Computed values

TASK run on O vacancy near the interface, SiO₂ on Si₃N₄, z = 4.1 Å into a-SiO₂ (z = 0 at interface 2), bonding neighbors: 2 Si (remark: one site in one model; shallow levels aren't counted; includes a wider rearrangement of the stack) finished: equilibrium charge state for EF = E_VBM of a-Si₃N₄ = 2 e, q(EF = E_CBM), a-Si₃N₄ = -2 e